According to HSE06, ordered RbLiCdSe<sub>0.5</sub>S<sub>1.5</sub> [C2] (remark: doubtful: it includes the strain energy of another functional's geometry) has a RbLiCdS<sub>2</sub>–RbLiCdSe<sub>2</sub> mixing energy (I-4m2 endmembers as reference) of 2.484 meV/atom.